- wet-etch step in which aqueous F⁻ with NH4⁺ cleaves the Si-Si bond of SiH(SiH3)(OH)-SiH3 (cluster model of Si), 3 further explicit waters, etchant at 1 mol/L, its parts already together, associative path: ωB97M-V/C-PCM//B3LYP-D4 (remark: this method missed its lab check) Gibbs energy of the reactant complex relative to the separated reactants (25 °C) 17.4 kJ/mol, Gibbs energy of the first transition state relative to the separated reactants (Si-F forms, 25 °C) 37.4 kJ/mol, Gibbs energy of the first intermediate relative to the separated reactants (adduct, 25 °C) 30.2 kJ/mol, Gibbs energy of the second transition state relative to the separated reactants (Si-Si breaks, 25 °C) 56.6 kJ/mol, Gibbs energy of the second intermediate relative to the separated reactants (with the bond broken and a new group on the center, 25 °C) 42.0 kJ/mol, Gibbs energy of the third transition state relative to the separated reactants (H transfer, 25 °C) 47.6 kJ/mol